DFT results

Task: estimate the HSE06 result for a complex of a silicon dopant on a hafnium site and a vacant hafnium site in ferroelectric orthorhombic HfO₂ (remark: Si_Hf–v_Hf(-4) may not be converged).
Answer: metastable trap level E_t − E_v (-3/-4) 1.61 eV and metastable trap depth E_c − E_t (-3/-4) 4.47 eV